{"compound": "C3N2Ti8", "space_group": "C2/m, no. 12", "system": "neutral nitrogen-site vacancy (V_N), N-rich", "method": "r2SCAN", "formation enthalpy [eV]": 4.75}
{"compound": "CrPt2 (113)", "space_group": "P4/mmm, no. 123", "system": "slab: large", "method": "RPBE", "RPBE ΔE_ads(*O) [eV]": -0.40, "RPBE-calculated adsorption energy E_ads for OH [eV]": -0.63, "RPBE adsorption energy of O relative to that of OH [eV]": 0.23}
{"compound": "SiTa3Te6", "space_group": "Pnma, no. 62", "method": "r²SCAN+D4", "ΔEf [eV atom⁻¹]": -0.45}
{"compound": "Er5GeS4 (310)", "space_group": "I4/m, no. 87", "method": "r2SCAN", "adsorption energy of the undissociated NH3 molecule with the r²SCAN meta-GGA [eV]": -0.96}
{"compound": "BaLa2Se4", "space_group": "I-42d, no. 122", "method": "r²SCAN+rVV10", "crystal density [g cm⁻³]": 6.11, "formation energy ΔEcp relative to the most competing phases [meV per atom]": -11, "E_coh per atom [eV atom⁻¹]": 5.44}
{"compound": "LiN2Nb (0001)", "space_group": "R-3m, no. 166", "method": "r2SCAN", "remark": "may be polar", "γ_surf [J m-2]": 1.90}
{"compound": "CsS2Tb", "space_group": "P6_3/mmc, no. 194", "method": "an optimally tuned hybrid (PBE-based)", "remark": "4f levels left out", "offset of the lowest direct gap above the band gap, calculated with the optimally tuned hybrid [eV]": 0.66, "tuned short-range Hartree–Fock exchange fraction [%]": 32.9, "Wannier spread Ω of the orbital used for tuning [Å²]": 2.79}
{"compound": "TmIr", "space_group": "Pm-3m", "system": "(111) surface", "method": "r2SCAN", "workfunction [eV]": 3.61}
{"compound": "F6Mg2Sn", "space_group": "P-31m, no. 162", "method": "HSE06", "magnetization M [μB per atom]": 0.00}
{"compound": "Cd2MgSSe2", "space_group": "Cmc2_1, no. 36", "method": "r²SCAN+rVV10, without spin-orbit coupling, at 300 K", "electron DOS mass [mₑ]": 0.18, "DOS effective mass md* for holes [mₑ]": 1.67}
{"compound": "Ag3S4Sb", "space_group": "Pmn2_1, no. 31", "system": "neutral sulfur-site vacancy (V_S)", "method": "r2SCAN", "change in net magnetic moment per vacancy [μB]": 0.00}
{"compound": "AgNa2P", "space_group": "Cmcm, no. 63", "method": "HSE06", "computed direct band gap [eV]": 1.32, "computed band gap including spin-orbit coupling [eV]": 1.26}